crystal & space group & functional & elastic stiffness coefficient c33 [GPa] & elastic stiffness coefficient c44 [GPa] & ν_H & polycrystalline longitudinal sound velocity [km s⁻¹] & polycrystalline transverse sound velocity [km s⁻¹] & Θ_D (elastic) [K] \\
\hline
Na2PtH4 & I4/mmm, no. 139 & DFT (PBEsol) & 48.45 & 10.35 & 0.275 & 3.073 & 1.713 & 242.8 \\